{"compound": "Ba₅Hf₃O₁₅Sb₂", "space_group": "C2/m", "method": "r²SCAN with independent particles and HSE06's gap, at long wavelengths", "long-wave birefringence by independent particles": 0.026, "long-wave refractive index by independent particles": 2.07}
{"compound": "Cl₄CuGa", "space_group": "P-42c", "method": "r²SCAN+rVV10 with independent particles and HSE06's gap, at long wavelengths", "long-wave birefringence by independent particles": 0.022, "long-wave refractive index by independent particles": 1.81}
{"compound": "antiperovskite Ca₃NP", "space_group": "Pnma", "method": "r²SCAN+rVV10 with independent particles and HSE06's gap, at long wavelengths", "long-wave birefringence by independent particles": 0.024, "long-wave refractive index by independent particles": 2.52}
{"compound": "F₂O₃P₄Si₂", "space_group": "P2₁", "method": "r²SCAN+rVV10 with independent particles and HSE06's gap, at long wavelengths", "long-wave birefringence by independent particles": 0.577, "long-wave refractive index by independent particles": 2.25}
{"compound": "CaLa2GeCl4", "space_group": "P-3m1", "method": "r²SCAN+rVV10 with independent particles and G0W0's gap, at long wavelengths", "long-wave birefringence by independent particles": 0.647, "long-wave refractive index by independent particles": 2.85}
{"compound": "Br₅NaSn₂", "space_group": "P2₁/m", "method": "r²SCAN+rVV10 with independent particles and HSE06's gap, at long wavelengths", "long-wave birefringence by independent particles": 0.101, "long-wave refractive index by independent particles": 2.13}
{"compound": "F₉Hg₆TaTe₄", "space_group": "P3m1", "method": "r²SCAN with independent particles and HSE06's gap, at long wavelengths", "long-wave birefringence by independent particles": 0.046, "long-wave refractive index by independent particles": 2.27}
{"compound": "BeCs₂GeSe₄", "space_group": "Fddd", "method": "r²SCAN+rVV10 with independent particles and HSE06's gap, at long wavelengths", "long-wave birefringence by independent particles": 0.149, "long-wave refractive index by independent particles": 2.09}
{"compound": "Ca₄NaS₁₂Ta₃", "space_group": "I-42d", "method": "r²SCAN with independent particles and HSE06's gap, at long wavelengths", "long-wave birefringence by independent particles": 0.058, "long-wave refractive index by independent particles": 2.22}
{"compound": "KPZn", "space_group": "P6₃/mmc", "method": "r²SCAN+rVV10 with independent particles and HSE06's gap, at long wavelengths", "long-wave birefringence by independent particles": 0.622, "long-wave refractive index by independent particles": 2.60}
{"compound": "CaMgGe", "space_group": "P4/nmm", "method": "r²SCAN with independent particles and G0W0's gap, at long wavelengths", "long-wave birefringence by independent particles": 0.071, "long-wave refractive index by independent particles": 3.75}
{"compound": "CCuNaO₃", "space_group": "Ibca", "method": "r²SCAN+rVV10 with independent particles and HSE06's gap, at long wavelengths", "long-wave birefringence by independent particles": 0.109, "long-wave refractive index by independent particles": 1.89}